compound & space group & system & theory & remark & Al–Si distance to the 4 nearest Si neighbors [Å] & Al–Si stretching force constant for the 4 nearest Si neighbors [eV/Å²] & interatomic distance r between Al and its 5th–10th closest Si atoms [Å] & k$_{stretch}$(Al–Si) for the 5th–10th nearest Si [eV/Å²] \\
\hline
diamond cubic Si & Fd-3m, No. 227 & Al interstitial, charge +1 & GGA-PBEsol & from a small supercell, whose images affect the defect strongly & 2.48 & 5.0 & 2.75 & 1.9 \\